Relaxed structures from a DFT study of Pt on Ge's site at the 30° Shockley partial in Ge (Fd-3m)

They can include metastable forms and reference structures, such as a clean host or a free molecule. Learned potentials proposed many of the starting structures, and made any amorphous part.

The defect in the dipole's cell (Ge575Pt, charge +2), relaxed in r2SCAN:
576
Lattice="21.4749 -19.7064 0.976 20.3655 19.7064 -0.8394 0 0 16.0607" pbc="T T T"
Ge 12.51 9.425 -0.349
Ge 28.77 10.253 -0.276
Ge 17.219 6.145 -0.172
Ge 26.495 6.959 -0.184
Ge 19.521 9.416 -0.16
Ge 26.47 9.412 -0.2
Ge 14.848 10.237 -0.229
Ge 21.84 10.231 -0.154
Ge 14.873 12.71 -0.213
Ge 24.163 13.513 -0.153
Ge 21.945 2.86 -0.055
Ge 17.276 3.685 -0.099
Ge 24.25 3.683 -0.076
Ge 24.188 6.139 -0.138
Ge 19.542 6.955 -0.141
Ge 21.848 12.692 -0.126
Ge 17.215 13.512 -0.141
Ge 17.272 15.973 -0.06
Ge 24.203 15.972 -0.083
Ge 19.611 16.8 -0.037
Ge 19.752 -0.416 0.084
Ge 15.197 0.405 0.07
Ge 22.053 0.402 0.064
Ge 12.931 -0.428 0.151
Ge 12.969 -2.9 0.285
Ge 26.904 -2.865 0.261
Ge 31.686 -3.558 0.418
Ge 10.745 -6.3 0.461
Ge 31.681 -6.07 0.504
Ge 10.738 -3.893 0.456
Ge 8.408 -7.021 0.582
Ge 6.138 -2.891 0.694
Ge 34.083 -2.721 0.707
Ge 6.199 -0.406 0.868
Ge 3.939 0.43 0.972
Ge 41.264 -0.433 1.115
Ge 38.968 0.406 1.164
Ge 4.229 2.888 1.204
Ge 6.598 3.691 1.276
Pt 34.231 -0.397 1.385
Ge 6.647 6.16 1.367
Ge 34.559 3.76 1.52
Ge 34.582 6.201 1.552
Ge 8.997 6.946 1.573
Ge 11.346 10.282 1.626
Ge 11.431 2.813 1.748
Ge 13.708 6.138 1.738
Ge 29.962 7.007 1.686
Ge 29.943 9.448 1.7
Ge 9.595 -0.65 1.788
Ge 32.268 2.957 1.781
Ge 13.752 3.672 1.826
Ge 27.67 6.152 1.811
Ge 16.036 6.959 1.818
Ge 16.024 9.425 1.791
Ge 18.354 10.234 1.843
Ge 25.311 10.226 1.815
Ge 25.311 12.678 1.837
Ge 18.457 2.862 1.932
Ge 25.427 2.866 1.931
Ge 20.771 3.677 1.94
Ge 27.723 3.695 1.874
Ge 20.71 6.136 1.876
Ge 23.024 6.952 1.869
Ge 22.999 9.409 1.851
Ge 18.369 12.697 1.871
Ge 20.695 13.515 1.888
Ge 23.069 16.805 1.945
Ge 30.199 -0.381 2.047
Ge 25.57 0.408 2.022
Ge 20.748 15.976 1.966
Ge 16.287 -0.419 2.13
Ge 23.266 -0.417 2.059
Ge 11.745 0.386 2.131
Ge 18.589 0.406 2.088
Ge 18.752 -16.828 2.2
Ge 21.075 -15.991 2.175
Ge 21.076 -3.689 2.206
Ge 16.423 -2.877 2.223
Ge 23.391 -2.873 2.209
Ge 21.135 -13.53 2.257
Ge 16.523 -12.693 2.314
Ge 23.462 -12.71 2.266
Ge 16.527 -10.24 2.339
Ge 23.485 -10.245 2.298
Ge 18.838 -9.423 2.297
Ge 25.815 -9.43 2.341
Ge 18.818 -6.965 2.281
Ge 25.809 -6.963 2.317
Ge 14.174 -6.166 2.349
Ge 21.132 -6.149 2.268
Ge 14.128 -3.71 2.29
Ge 28.11 -3.674 2.303
Ge 28.142 -6.142 2.395
Ge 9.58 -3.006 2.429
Ge 30.442 -2.812 2.378
Ge 30.494 -10.271 2.502
Ge 11.897 -9.462 2.463
Ge 11.882 -7.022 2.48
Ge 32.84 -6.932 2.551
Ge 7.252 -6.216 2.606
Ge 7.274 -3.776 2.648
Ge 32.379 0.624 2.578
Ge 35.173 -6.106 2.732
Ge 35.209 -3.6 2.783
Ge 7.573 0.381 2.794
Ge 37.586 -2.879 2.92
Ge 2.82 -0.428 2.971
Ge 0.532 0.415 3.031
Ge 37.75 -0.411 3.123
Ge 35.464 0.488 3.297
Ge 7.798 2.828 3.267
Ge 35.676 2.942 3.51
Ge 10.174 6.087 3.617
Ge 33.431 7.011 3.582
Ge 10.17 3.589 3.68
Ge 31.106 3.889 3.734
Ge 31.094 6.296 3.711
Ge 12.508 6.945 3.715
Ge 12.511 9.433 3.664
Ge 28.788 10.238 3.736
Ge 17.214 6.139 3.842
Ge 26.507 6.965 3.825
Ge 26.477 9.418 3.813
Ge 14.842 10.263 3.774
Ge 14.858 12.746 3.786
Ge 14.946 2.854 3.878
Ge 28.879 2.894 3.887
Ge 17.27 3.677 3.917
Ge 24.258 3.68 3.934
Ge 24.2 6.139 3.874
Ge 19.538 6.952 3.873
Ge 19.521 9.414 3.852
Ge 21.841 10.231 3.859
Ge 21.856 12.694 3.885
Ge 17.203 13.53 3.872
Ge 24.174 13.513 3.859
Ge 24.224 15.974 3.925
Ge 28.952 0.424 4.013
Ge 21.953 2.862 3.957
Ge 17.256 15.995 3.954
Ge 19.593 16.809 3.981
Ge 19.799 -0.414 4.084
Ge 26.675 -0.414 4.072
Ge 15.075 0.401 4.117
Ge 22.101 0.404 4.063
Ge 22.213 -16.82 4.176
Ge 17.631 -15.977 4.235
Ge 24.552 -15.988 4.193
Ge 17.598 -3.695 4.231
Ge 24.576 -3.691 4.238
Ge 19.903 -2.872 4.202
Ge 12.765 -0.454 4.228
Ge 17.668 -13.518 4.305
Ge 24.619 -13.525 4.278
Ge 19.984 -12.702 4.272
Ge 26.958 -12.712 4.339
Ge 19.998 -10.24 4.303
Ge 22.318 -9.426 4.302
Ge 15.348 -6.972 4.344
Ge 22.302 -6.964 4.285
Ge 17.655 -6.151 4.29
Ge 24.626 -6.152 4.31
Ge 12.971 -2.902 4.306
Ge 26.897 -2.863 4.276
Ge 13.069 -10.263 4.44
Ge 26.989 -10.241 4.363
Ge 15.369 -9.424 4.357
Ge 29.341 -6.942 4.431
Ge 29.328 -9.427 4.482
Ge 10.7 -6.172 4.484
Ge 31.677 -6.081 4.526
Ge 10.681 -3.709 4.487
Ge 31.695 -3.584 4.459
Ge 8.405 -7.02 4.597
Ge 6.183 -2.924 4.698
Ge 34.078 -2.816 4.839
Ge 6.395 -0.456 4.814
Ge 4.09 0.409 4.932
Ge 41.177 -0.422 5.142
Ge 32.286 0.681 5.104
Ge 38.869 0.422 5.207
Ge 4.252 2.877 5.205
Ge 34.424 -0.396 5.334
Ge 6.612 3.682 5.271
Ge 6.656 6.152 5.37
Ge 34.576 3.816 5.533
Ge 34.585 6.244 5.583
Ge 9.001 6.942 5.584
Ge 11.344 10.275 5.644
Ge 32.279 3.041 5.678
Ge 29.941 9.46 5.744
Ge 11.4 2.795 5.777
Ge 13.734 3.655 5.845
Ge 13.696 6.128 5.755
Ge 27.662 6.16 5.835
Ge 16.027 6.956 5.827
Ge 29.953 7.023 5.756
Ge 16.019 9.426 5.793
Ge 25.311 10.222 5.829
Ge 18.462 2.862 5.943
Ge 27.708 3.705 5.886
Ge 20.714 6.136 5.887
Ge 23.027 6.951 5.878
Ge 23 9.408 5.863
Ge 18.352 10.232 5.851
Ge 18.371 12.697 5.873
Ge 25.306 12.674 5.857
Ge 20.698 13.516 5.895
Ge 23.08 16.807 5.948
Ge 30.24 -0.361 5.988
Ge 25.417 2.868 5.954
Ge 20.775 3.677 5.951
Ge 20.757 15.978 5.968
Ge 16.325 -0.42 6.096
Ge 23.241 -0.416 6.102
Ge 18.617 0.406 6.069
Ge 25.536 0.411 6.08
Ge 18.741 -16.817 6.228
Ge 21.069 -15.99 6.196
Ge 21.074 -3.688 6.223
Ge 16.428 -2.878 6.23
Ge 23.388 -2.873 6.226
Ge 21.131 -13.527 6.274
Ge 16.532 -12.678 6.33
Ge 23.458 -12.705 6.284
Ge 23.485 -10.24 6.315
Ge 18.842 -9.417 6.316
Ge 18.818 -6.96 6.302
Ge 25.812 -6.958 6.334
Ge 21.132 -6.147 6.286
Ge 14.134 -3.713 6.311
Ge 28.111 -3.661 6.324
Ge 11.575 0.36 6.251
Ge 16.531 -10.227 6.357
Ge 25.815 -9.426 6.359
Ge 11.886 -7.025 6.445
Ge 14.18 -6.168 6.357
Ge 28.143 -6.133 6.409
Ge 30.442 -2.801 6.393
Ge 30.494 -10.278 6.517
Ge 11.897 -9.462 6.453
Ge 32.837 -6.945 6.575
Ge 7.246 -6.222 6.627
Ge 9.549 -2.999 6.577
Ge 7.253 -3.784 6.697
Ge 35.18 -6.151 6.78
Ge 35.219 -3.679 6.863
Ge 2.879 -0.423 6.917
Ge 7.39 0.416 6.914
Ge 37.58 -2.883 6.953
Ge 0.583 0.416 6.987
Ge 9.528 -0.645 7.248
Ge 37.739 -0.415 7.237
Ge 7.761 2.848 7.3
Ge 35.449 0.457 7.403
Ge 35.655 2.923 7.51
Ge 10.163 6.086 7.636
Ge 33.426 7.029 7.612
Ge 10.15 3.593 7.702
Ge 31.145 3.737 7.746
Ge 31.128 6.19 7.731
Ge 12.502 6.938 7.732
Ge 12.511 9.421 7.678
Ge 26.494 6.962 7.846
Ge 26.47 9.415 7.831
Ge 14.85 10.232 7.793
Ge 28.77 10.256 7.756
Ge 14.878 12.701 7.807
Ge 14.961 2.854 7.889
Ge 28.866 2.9 7.896
Ge 17.277 3.684 7.927
Ge 17.22 6.145 7.851
Ge 24.188 6.14 7.892
Ge 19.543 6.954 7.885
Ge 19.522 9.415 7.863
Ge 21.842 10.23 7.872
Ge 21.85 12.692 7.898
Ge 17.217 13.511 7.883
Ge 24.164 13.512 7.874
Ge 24.204 15.972 7.942
Ge 29.054 0.45 7.991
Ge 21.943 2.861 7.974
Ge 24.247 3.683 7.953
Ge 17.28 15.973 7.962
Ge 19.618 16.803 7.991
Ge 19.753 -0.415 8.112
Ge 26.756 -0.409 8.076
Ge 15.199 0.405 8.1
Ge 22.056 0.402 8.09
Ge 22.228 -16.82 8.182
Ge 24.566 -15.992 8.195
Ge 17.589 -3.69 8.248
Ge 19.895 -2.872 8.219
Ge 12.932 -0.428 8.181
Ge 17.611 -15.981 8.259
Ge 17.663 -13.521 8.326
Ge 24.625 -13.528 8.285
Ge 19.981 -12.705 8.291
Ge 26.964 -12.723 8.348
Ge 19.999 -10.243 8.319
Ge 22.318 -9.426 8.319
Ge 22.304 -6.964 8.301
Ge 17.644 -6.149 8.308
Ge 24.626 -6.15 8.325
Ge 24.573 -3.687 8.254
Ge 12.97 -2.9 8.315
Ge 26.895 -2.864 8.292
Ge 26.989 -10.249 8.376
Ge 15.363 -9.426 8.377
Ge 15.337 -6.974 8.364
Ge 29.331 -6.948 8.447
Ge 13.049 -10.234 8.465
Ge 29.325 -9.433 8.496
Ge 10.747 -6.302 8.494
Ge 31.665 -6.092 8.544
Ge 10.739 -3.894 8.488
Ge 31.669 -3.596 8.483
Ge 8.408 -7.018 8.613
Ge 6.139 -2.894 8.721
Ge 34.041 -2.834 8.876
Ge 6.198 -0.407 8.891
Ge 3.937 0.429 8.991
Ge 41.296 -0.431 9.133
Ge 39.015 0.413 9.193
Ge 4.227 2.886 9.232
Ge 6.596 3.688 9.306
Ge 34.259 -0.392 9.392
Ge 6.645 6.155 9.396
Ge 34.564 3.769 9.561
Ge 34.584 6.208 9.594
Ge 8.994 6.939 9.604
Ge 29.952 7.024 9.732
Ge 29.939 9.46 9.741
Ge 11.345 10.265 9.658
Ge 9.593 -0.65 9.817
Ge 11.431 2.811 9.777
Ge 32.259 3.003 9.782
Ge 13.708 6.135 9.766
Ge 27.663 6.16 9.847
Ge 16.038 6.951 9.843
Ge 16.029 9.413 9.812
Ge 25.31 10.226 9.846
Ge 13.752 3.67 9.855
Ge 27.709 3.705 9.908
Ge 20.71 6.137 9.906
Ge 23.024 6.952 9.9
Ge 22.999 9.41 9.88
Ge 18.356 10.227 9.867
Ge 18.377 12.689 9.892
Ge 25.309 12.679 9.867
Ge 20.7 13.511 9.914
Ge 18.457 2.864 9.962
Ge 25.416 2.868 9.964
Ge 20.771 3.677 9.971
Ge 20.758 15.972 9.991
Ge 23.076 16.804 9.972
Ge 23.252 -0.416 10.095
Ge 30.095 -0.392 10.068
Ge 18.592 0.407 10.118
Ge 25.549 0.41 10.061
Ge 18.764 -16.82 10.234
Ge 21.084 -15.99 10.205
Ge 21.072 -3.689 10.237
Ge 23.384 -2.874 10.24
Ge 16.289 -0.418 10.161
Ge 11.743 0.385 10.161
Ge 21.14 -13.529 10.287
Ge 23.464 -12.711 10.296
Ge 23.484 -10.247 10.329
Ge 18.839 -9.422 10.329
Ge 18.817 -6.965 10.313
Ge 25.803 -6.968 10.349
Ge 21.13 -6.149 10.299
Ge 14.129 -3.709 10.322
Ge 28.088 -3.681 10.341
Ge 16.424 -2.876 10.255
Ge 16.526 -12.69 10.351
Ge 16.528 -10.238 10.373
Ge 25.812 -9.434 10.372
Ge 14.174 -6.164 10.382
Ge 28.13 -6.148 10.427
Ge 30.408 -2.823 10.418
Ge 32.246 0.643 10.405
Ge 30.491 -10.281 10.532
Ge 11.896 -9.46 10.506
Ge 11.882 -7.02 10.518
Ge 9.579 -3.006 10.46
Ge 32.842 -6.956 10.584
Ge 7.251 -6.216 10.639
Ge 7.273 -3.776 10.679
Ge 35.193 -6.177 10.78
Ge 7.567 0.378 10.823
Ge 35.24 -3.712 10.854
Ge 37.608 -2.91 10.953
Ge 2.836 -0.429 10.997
Ge 0.552 0.412 11.058
Ge 37.896 -0.453 11.183
Ge 35.64 0.384 11.302
Ge 7.796 2.825 11.297
Ge 35.697 2.867 11.508
Ge 10.172 6.08 11.647
Ge 33.435 6.993 11.629
Ge 10.168 3.584 11.71
Ge 31.093 6.286 11.744
Ge 12.507 6.935 11.746
Ge 12.513 9.419 11.694
Ge 31.103 3.878 11.758
Ge 26.474 9.421 11.847
Ge 14.853 10.223 11.806
Ge 28.785 10.241 11.776
Ge 14.881 12.688 11.819
Ge 14.946 2.854 11.908
Ge 28.871 2.891 11.91
Ge 17.27 3.677 11.949
Ge 17.213 6.139 11.873
Ge 24.197 6.14 11.908
Ge 19.537 6.952 11.904
Ge 26.503 6.968 11.862
Ge 19.52 9.414 11.882
Ge 21.84 10.231 11.89
Ge 21.856 12.693 11.915
Ge 17.217 13.5 11.9
Ge 24.173 13.513 11.89
Ge 28.914 0.421 12.047
Ge 21.951 2.862 11.991
Ge 24.255 3.681 11.97
Ge 17.28 15.958 11.982
Ge 24.224 15.974 11.957
Ge 19.61 16.798 12.009
Ge 19.798 -0.413 12.12
Ge 26.649 -0.414 12.116
Ge 15.075 0.401 12.148
Ge 22.099 0.405 12.102
Ge 22.216 -16.822 12.208
Ge 24.554 -15.99 12.225
Ge 19.9 -2.872 12.234
Ge 17.631 -15.992 12.266
Ge 17.671 -13.532 12.338
Ge 24.619 -13.527 12.309
Ge 19.984 -12.709 12.303
Ge 19.996 -10.247 12.334
Ge 22.315 -9.43 12.333
Ge 22.297 -6.969 12.316
Ge 17.653 -6.153 12.322
Ge 24.619 -6.156 12.341
Ge 17.596 -3.696 12.263
Ge 24.563 -3.696 12.27
Ge 12.97 -2.901 12.338
Ge 26.877 -2.865 12.307
Ge 12.764 -0.453 12.258
Ge 26.957 -12.716 12.369
Ge 26.986 -10.246 12.393
Ge 15.368 -9.427 12.391
Ge 15.346 -6.975 12.377
Ge 13.07 -10.276 12.481
Ge 29.325 -9.435 12.511
Ge 29.335 -6.952 12.458
Ge 10.697 -6.169 12.517
Ge 10.68 -3.706 12.519
Ge 31.687 -3.609 12.482
Ge 8.403 -7.017 12.633
Ge 31.672 -6.1 12.551
Ge 6.182 -2.923 12.73
Ge 6.395 -0.456 12.848
Ge 34.081 -2.88 12.853
Ge 4.09 0.407 12.969
Ge 32.335 0.617 12.973
Ge 41.236 -0.437 13.186
Ge 38.949 0.4 13.246
Ge 4.251 2.876 13.238
Ge 34.473 -0.462 13.275
Ge 6.612 3.679 13.303
Ge 6.655 6.15 13.401
Ge 34.599 3.722 13.562
Ge 34.598 6.174 13.611
Ge 9 6.938 13.614
Ge 32.294 2.967 13.661
Ge 11.344 10.266 13.673
Ge 11.399 2.795 13.808
Ge 13.697 6.125 13.788
Ge 29.958 7.007 13.793
Ge 16.022 9.416 13.835
Ge 29.943 9.448 13.778
Ge 13.734 3.653 13.877
Ge 27.713 3.701 13.917
Ge 20.712 6.137 13.92
Ge 27.662 6.156 13.867
Ge 16.029 6.949 13.865
Ge 23.025 6.952 13.912
Ge 22.997 9.409 13.895
Ge 18.353 10.227 13.886
Ge 25.308 10.223 13.863
Ge 18.375 12.689 13.913
Ge 25.304 12.675 13.89
Ge 20.7 13.511 13.93
Ge 30.278 -0.37 13.968
Ge 18.461 2.863 13.976
Ge 25.42 2.866 13.988
Ge 20.773 3.679 13.984
Ge 20.759 15.972 14.005
Ge 23.082 16.806 13.982
Ge 16.323 -0.421 14.127
Ge 23.241 -0.417 14.144
Ge 18.615 0.407 14.103
Ge 25.538 0.409 14.127
Ge 21.067 -15.994 14.23
Ge 18.743 -16.835 14.261
Ge 21.131 -13.533 14.306
Ge 23.457 -12.707 14.316
Ge 23.483 -10.243 14.345
Ge 18.838 -9.426 14.346
Ge 18.814 -6.968 14.333
Ge 21.128 -6.151 14.318
Ge 14.133 -3.714 14.342
Ge 21.071 -3.691 14.256
Ge 28.102 -3.666 14.344
Ge 16.427 -2.878 14.261
Ge 23.383 -2.875 14.26
Ge 11.573 0.36 14.283
Ge 16.529 -12.698 14.36
Ge 16.527 -10.244 14.388
Ge 25.814 -9.428 14.389
Ge 25.809 -6.961 14.363
Ge 14.178 -6.169 14.388
Ge 28.141 -6.136 14.435
Ge 30.433 -2.807 14.405
Ge 30.493 -10.282 14.546
Ge 11.895 -9.464 14.483
Ge 11.884 -7.026 14.475
Ge 32.837 -6.955 14.6
Ge 9.547 -2.996 14.609
Ge 7.243 -6.219 14.661
Ge 7.251 -3.782 14.73
Ge 35.193 -6.202 14.791
Ge 35.234 -3.747 14.862
Ge 7.388 0.417 14.948
Ge 37.599 -2.922 14.965
Ge 2.886 -0.425 14.963
Ge 0.591 0.411 15.041
Ge 37.769 -0.457 15.227
Ge 9.527 -0.644 15.28
Ge 7.762 2.849 15.332
Ge 35.43 0.243 15.44
Ge 35.622 2.779 15.563
Ge 33.433 7.006 15.625
Ge 10.151 3.594 15.733
Ge 10.164 6.088 15.667
Ge 31.18 3.671 15.768
Ge 31.146 6.142 15.752
Ge 12.502 6.94 15.764
Ge 14.96 2.854 15.921
Ge 28.882 2.887 15.92
Ge 29.128 0.443 16.016
Ge 26.803 -0.409 16.107
Ge 22.227 -16.822 16.216
Ge 24.566 -15.991 16.228
Ge 17.573 -16.03 16.29
Ge 24.625 -13.527 16.317
Ge 19.968 -12.723 16.321
Ge 19.991 -10.257 16.349
Ge 22.313 -9.432 16.349
Ge 22.303 -6.968 16.33
Ge 17.642 -6.152 16.338
Ge 17.588 -3.693 16.279
Ge 24.578 -3.687 16.283
Ge 19.893 -2.874 16.25
Ge 17.646 -13.557 16.355
Ge 26.967 -12.72 16.379
Ge 26.992 -10.244 16.406
Ge 15.362 -9.433 16.403
Ge 15.335 -6.979 16.393
Ge 24.628 -6.15 16.355
Ge 13.051 -10.251 16.485
Ge 29.332 -9.426 16.524
Ge 29.339 -6.936 16.471
